Calculated properties

compound	space group	system	functional	remark	isotropic ⁶⁹Ga hyperfine coupling a [MHz]	axial ⁶⁹Ga hyperfine coupling b (A∥ = a + 2b) [MHz]
hexagonal GaN	-	complex formed by a missing N atom and a H interstitial defect, charge +1, spin 1/2, about Cs symmetry, nucleus: Ga with 3 N at 1.91 to 1.95 Å, with the most spin, mean of 2 alike	PBEsol on HSE06 geometries	this charge is never the stable one; the isotropic part lacks core polarization	775	48.9
β-Ga2O3	C2/m	complex formed by a Si atom occupying a Ga lattice site and a native O interstitial, charge 0, spin 1/2, on the Ga site with 4 O at a mean 1.84 Å, about C1 symmetry, nucleus: Ga with 6 O at 1.92 to 2.09 Å, 3.38 Å from the atom with the most spin	PBEsol on HSE06 geometries	this charge is never the stable one; the isotropic part lacks core polarization	-22.4	1.12